DFT results

OH⁻-mediated Si–Ge bond scission in the SiGe model cluster Si(GeH3)3-GeH3 in water, associative pathway, 3 additional explicit waters, etchant concentration 1 mol/L
functional: ωB97M-V/C-PCM//B3LYP-D4
remark: this method missed its lab check; no saddle was found, so a constrained structure stands in for it
Gibbs energy at 25 °C of the second transition state, where the silicon–germanium bond breaks, referenced to infinitely separated reactants: 58.2 kJ/mol

monoclinic (P21/c) ZrO2 with Sn on 3.12% of the cation sites, stress-free, one quasi-random Zr31SnO64 cell
functional: r²SCAN+rVV10
effective coordination number of tin: 6.5
mean bond length at Sn sites: 2.116 Å
effective coordination number of zirconium: 6.7
mean bond length at Zr sites: 2.142 Å
effective coordination number of oxygen: 3.4
mean bond length at O sites: 2.142 Å

Mo(N(CH3)2)4 adsorbed on Mo(110) precovered with 3.4 N(CH3)2 per nm², lateral cell area: 1.75 nm²
functional: RPBE//rev-vdW-DF2
remark: the same calculation in rev-vdW-DF2 missed its lab check on clean surfaces; an adsorbed state may be short-lived
change in adsorption energy relative to the clean surface (positive = weaker binding): 4.55 eV

gaseous TaCl4(NC4H8), name: tetrachloro(pyrrolidino)tantalum
functional: B2GP-PLYP-D3(BJ)//ωB97X-D3(BJ)
remark: not checked against measurements
VIE: 9.52 eV
adiabatic ionisation energy: 8.40 eV
EA (vertical): 1.48 eV
EA_ad: 1.80 eV
first VDE of the corresponding monoanion: 2.11 eV

gas-phase dissociative electron attachment e⁻ + Nb(OEt)2 → Nb(OEt) + OEt⁻
functional: ωB97M-V//ωB97X-D3(BJ)
remark: not checked against measurements
thermochemical threshold at 0 K: 3.54 eV

AlH2(iPr-amd) adsorbed on Al/Co-terminated CoAl(110), iPr-amd: N,N'-diisopropylacetamidinate
functional: rev-vdW-DF2
smallest bond length between Al of the adsorbate and Co of the surface: 2.40 Å
minimum Al-Al bond length between adsorbate and surface: 2.88 Å
smallest bond length between H of the adsorbate and Co of the surface: 1.54 Å
Al–C bond distance in the adsorbate: 2.36 Å
longest C–C bond in the adsorbed species: 1.53 Å
r_max(Al–N), adsorbate-internal bonds: 1.95 Å

missing O atom with 2 F atoms added, near the boundary of amorphous Al2O3 on amorphous InGaZnO4, a-Al2O3 side of interface 1, d = 5.1 Å
functional: r2SCAN
remark: one site in one model; a nearby site is lower; a lower state of another sort isn't counted; a lower structure may be missing; not checked against measurements
E_b (positive = bound) vs. 2 isolated interstitial F atoms 4.2 Å into a-Al2O3, E_F at the VBM of a-InGaZnO4: 2.61 eV
dissociation energy into 2 separate interstitial F atoms 4.2 Å into amorphous Al2O3 (positive if bound), Fermi level at midgap in amorphous InGaZnO4: 2.61 eV
binding energy, positive = bound, referenced to 2 separate F interstitial atoms 4.2 Å into the amorphous Al2O3, at E_F = E_C(a-InGaZnO4): 2.61 eV

MgSiO3 (amorphous), reaction Si-O + H2O → Si-OH + H-O of one molecule with one Si-O bond, for one 1.61 Å bond taken as typical, with O (coordinated to 1 Si and 3 Mg, at 82°, 99° and 113° to the bond) displaced from the attacked Si (4-fold coordinated by O)
functional: rev-vdW-DF2 on r²SCAN+rVV10 geometries
remark: the same calculation in r2SCAN+rVV10 missed its lab check on reaction energies; a learned potential made the glass; other bonds change too; the search is unsure in glasses with a metal; the attacked bond doesn't fully break
net reaction energy E_rxn (reference: molecule in vacuum and empty glass matrix, negative values favorable): 1.05 eV

HfAl [Cmcm], jump of one host Al atom into a neighboring Al vacancy, 4.18 Å jump with fractional vector 1, 0.14, 0.5
functional: RPBE + a wind-force scattering model
remark: the same calculation in r2SCAN missed its lab check; another atom leaves its site on the way; its sign is often wrong in transition metals
K (= Z*_w·ρ, j ∥ jump direction, negative along the electron flow): -46 μΩ-cm

dissociative ionization of gaseous Co(SiCl3)(CO)3 to Co(SiCl3)(CO)2⁺ + CO + 2e⁻ by electron impact
functional: PBE0-D3(BJ)//ωB97X-D3(BJ)
remark: not checked against measurements; the double hybrid and the other functionals disagree
thermochemical threshold at 0 K: 8.60 eV

a-InGaZnO4, Zn atom (bonded to 3 O and 1 H; to 4 O without the defect; 1.69 Å from the defect) at interstitial H (charge -1; as H on metal; nearest metals Zn at 1.7 Å, Zn at 1.7 Å, Ga at 2.8 Å, Zn at 3.4 Å and Ga at 3.5 Å)
functional: r2SCAN
remark: such values missed their lab check; a learned potential made the glass; usually not the lowest form at this charge; includes a lasting rearrangement of the glass; the sign means little, as η is near 1
nuclear quadrupole coupling constant C_Q of ⁶⁷Zn: -21.1 MHz
η_Q: 0.97

free-standing ZrO2 slab (parent phase: monoclinic P21/c, orientation: (001), cation layers: 6), 2 H2O adsorbed on each surface per 27 Å² cell
functional: r²SCAN on r²SCAN+rVV10 geometries
remark: the same calculation in r2SCAN+rVV10 missed its lab check
specific surface energy (mean of both faces, relative to the crystal and free H2O at 0 K): -0.09 J/m2
E_ads per H2O on the clean slab (negative if exothermic): -1.401 eV

cyclo[CCHCHCHCHCH] adsorbed on Al-terminated γ-TiAl(110)
functional: rev-vdW-DF2
remark: this method missed its lab check
E_f (vs. CH4(g), H2(g)): 6.64 eV

the reaction CFO* → CF* + O* on Ru(0001)
functional: optB88-vdW//rev-vdW-DF2
remark: the same calculation in rev-vdW-DF2 missed its lab check
activation barrier relative to the adsorbed reactant: 1.19 eV

Hf(NH)F adsorbed on the Hf/N-terminated HfN(100) surface
functional: r²SCAN+rVV10//rev-vdW-DF2
remark: the same calculation in rev-vdW-DF2 missed its lab check
formation energy taking Hf(s), HF(g), NH3(g) and H2(g) as the reference states: -3.62 eV

short-circuited RhAl(110)/Hf0.5Zr0.5O2(001)/RhAl(110) capacitor with a ferroelectric Pca2_1 film, 8 cation planes thick, ordered alloy, CsCl-type RhAl strained to fit the film, abrupt single-domain model, polarization counted from cubic fluorite, polarized from bottom to top, with one O moved from the film's outermost layer into the electrode at the bottom interface, one per 79 Å², neutral cell
functional: r²SCAN+rVV10
remark: not checked against measurements; an electrode reconstructed
distance from the moved O to the nearest Al (after relaxation): 1.79 Å

gas-phase reaction ReI6 → ReI5 + I
functional: ωB97M(2)//PBE0-D3(BJ)
remark: the functionals disagree widely; a species has a lower, rearranged form
enthalpy of bond dissociation at 298 K: 10.2 kJ/mol

Ti(NH2)(HI) adsorbed on N/Ti-terminated TiN(100)
functional: rev-vdW-DF2
remark: some starts fell apart, so it may be short-lived
q_Bader(ads): 0.06 e
change in work function due to adsorption of one adsorbate per 1.07 nm²: 0.44 eV
highest unscaled harmonic adsorbate frequency ω_max: 3439 cm-1

gas-phase dissociation SiHEt3 → SiEt3 + H
functional: B2GP-PLYP-D3(BJ)//ωB97X-D3(BJ)
remark: not checked against measurements
D_0: 3.91 eV

β-N4Si3 [P63/m, hexagonal], C interstitial, most stable geometry for each charge state
functional: DD-r²SCAN
remark: not checked against measurements
(0/-1) defect level above the top of the valence band: 3.09 eV
pressure coefficient of the (0/-1) transition level relative to the valence band maximum: -2 meV/GPa
linear pressure coefficient of E_CBM − ε(0/-1): 16 meV/GPa

the gas-phase ion-pair formation e⁻ + Zr(SiH3)(OMe)3 → Zr(OMe)3⁺ + SiH3⁻ + e⁻
functional: r²SCAN-D4//ωB97X-D3(BJ)
remark: not checked against measurements
thermochemical threshold at 0 K: 7.08 eV

HNMe2 adsorbed on hydroxylated anatase TiO2(001), with 4.7 terminal OH per nm², non-dissociative adsorption, θ = 0.78 nm⁻²
functional: rev-vdW-DF2//r²SCAN+rVV10
remark: not checked against measurements; the real surface's reconstruction is left out; at best metastable, as a reacted form is lower in r2SCAN+rVV10
adsorption energy (negative if bound): -1.01 eV

W5Si3 [I4/mcm], 0.2 at.% excess Si
functional: PBEsol + transition-state theory with r²SCAN vibrations
remark: the same calculation in r2SCAN missed its lab check on diffusion in compounds; leaves out a mechanism that could be faster; a lower path may exist
activation energy for net-transport (non-tracer) diffusion of whole formula units in the basal plane at 300 °C: 4.48 eV
log10 of the mass-transport (not tracer) diffusion coefficient of whole formula units in cm²/s at 100 °C in the basal plane: -64.0
log10 of the mass-transport (not tracer) diffusion coefficient of whole formula units in cm²/s at 300 °C in the basal plane: -42.7
log10 of the mass-transport (not tracer) diffusion coefficient of whole formula units in cm²/s at 400 °C in the basal plane: -36.9

gas-phase dissociative electron attachment e⁻ + SiH(NEt2) → Si(NEt2) + H⁻
functional: PBE0-D3(BJ)//ωB97X-D3(BJ)
remark: not checked against measurements
thermochemical threshold at 0 K: 2.47 eV

gaseous CH2FCF2⁺, singlet, cation of: 1,1,2-trifluoroethyl radical
functional: ωB97X-D3(BJ)
energy of zero-point vibrations: 1.135 eV
lowest vibrational frequency in the harmonic approximation: 132 cm-1
maximum harmonic wavenumber ν̃_max: 3051 cm-1

OSG network (SiCOH) of composition Si22C22O33H66 with as many CH3 groups as silicon atoms, reaction Si-O + H2O → Si-OH + H-O of one molecule with one Si-O bond, one bond chosen as representative, 1.63 Å long, coordination 3 O + 1 C at the attacked Si and 2 Si at the leaving O, angle at that O 148°
functional: r²SCAN on r²SCAN+rVV10 geometries
remark: the same calculation in r2SCAN+rVV10 missed its lab check on reaction energies; the glass is a bond-switching model
net reaction energy E_rxn (reference: molecule in vacuum and empty glass matrix, negative values favorable): 0.21 eV

dissociative ionization of gaseous Ga(CF3)2 to Ga(CF3)⁺ + CF3 + 2e⁻ by electron impact
functional: ωB97M-V//ωB97X-D3(BJ)
remark: not checked against measurements
thermochemical threshold at 0 K: 9.65 eV

SnO2 (P42/mnm) doped on the O site at an atomic ratio S/(S+O) of 3.12% (1.7×10²¹ cm⁻³), periodic array of neutral dopants, at the undoped r2SCAN lattice, site symmetry m, no spin-orbit coupling
functional: TASK on r²SCAN geometries
remark: not checked against measurements; another form is close in energy, and other methods may prefer it; the valence band edge is ill-defined
doping-induced shift of the lowest sublevel of the split valence band edge: -0.172 eV
spectral weight w of the lowest-lying state split from the VB edge: 68 %
shift caused by doping in the second lowest of the levels split from the top of the valence band: 0.440 eV
Bloch spectral weight of the second level of the split VBM in order of increasing energy: 22 %

gas-phase dissociative electron attachment e⁻ + HNEt2 → CH3CH2NHCH2⁻ + CH3, parent molecule: diethylamine
functional: B2GP-PLYP-D3(BJ)//ωB97X-D3(BJ)
remark: not checked against measurements
thermochemical threshold at 0 K: 3.80 eV

the asymmetric 67° grain boundary (0 1 -3)/(-3 -2 3) in D023 Al3Zr
functional: r2SCAN
remark: not checked against measurements
grain boundary formation energy: 1.2 J/m2

the reaction CH3N(CH3)CH2CHN(CH3)CH3* → CH3N(CH3)CH2CHN(CH2)CH3* + H* on Si-terminated NiSi2(111)
functional: harmonic transition-state theory on optB88-vdW//rev-vdW-DF2
remark: the same calculation in rev-vdW-DF2 missed its lab check on barriers
log10(k_1/s⁻¹), forward step, T = 200 °C: 2.9
log10(k_1/s⁻¹), forward step, T = 300 °C: 4.6
log10(k_1/s⁻¹), forward step, T = 400 °C: 5.8
log10 k_b (s⁻¹ per site, unit coverages) at 300 °C: 4.8

Si(111) terminated with one H per outermost Si atom, etch step (*Si)3SiH + HCl(g) → (*Si)2SiHCl + *SiH (HCl breaking the Si-Si back bond), A = 1.15 nm² per surface cell
functional: r²SCAN+rVV10
remark: not checked against measurements
binding energy of the reactant on the surface before reaction (negative if bound): -0.12 eV
energy of the product relative to the separated reactants: 0.00 eV